Computed values

Task: estimate the MEAM (force field) result for B19 VPt in Pmma (-1.6% uniaxial strain along [010]).
Answer: minimum optical phonon frequency ω_min at the Γ point (imaginary modes negative) 89.79 cm^-1

Q: What does r2SCAN give for Nb3Mo3CuAl in Pmm2 (remark: doubtful)?
A: The bulk resistivity at room temperature is 126.2 μΩ-cm.